Computed values

| Formula | Symmetry | System | Theory | Result |
|---|---|---|---|---|
| AlN | P6₃mc, hexagonal | ordered Zn-for-Al substitution (1 per 8 Al sites), wurtzite, charge-neutral Al₇ZnN₈ supercell, space group P3m1, uniaxial tension along [0001], other stress components relaxed | r²SCAN | E_strain at tensile strain ε = 1% 0.8 meV atom⁻¹; E_strain at tensile strain ε = 2.5% 6.0 meV atom⁻¹; E_strain at tensile strain ε = 5% 25.8 meV atom⁻¹; E_strain at tensile strain ε = 7.5% 59.5 meV atom⁻¹; E_strain at tensile strain ε = 10% 105.8 meV atom⁻¹; E_strain at tensile strain ε = 12.5% 162.5 meV atom⁻¹ |
| GaAs | F-43m, cubic | sheared along [100] on (001), cell otherwise free to relax | r²SCAN | strain energy at 35% shear strain 418.3 meV atom⁻¹ |